Simulation summary

## tetragonal Co₂WMo₅ (space group #115)
PBEsol results
Mo₃Co–W₃Co mixing energy (Pm3̄n endmembers as reference): -2.345 meV/atom
VRH Poisson's ratio: 0.303
longitudinal wave speed c_L in a polycrystal: 6.204 km/s
polycrystalline transverse sound velocity: 3.295 km/s
Debye temperature derived from elastic moduli: 453.1 K

## orthorhombic CoW₂Mo (space group #40)
HSE12s results
remark: doubtful
Mo₃Co–W₃Co mixing energy (Pm3̄n endmembers as reference): -12.34 meV/atom